Task: estimate the PBE result for a two-dimensional (2D) nanosheet of ScInSb2Te6 (remark: doubtful).
Answer: E_vac − E_CBM 4.8 eV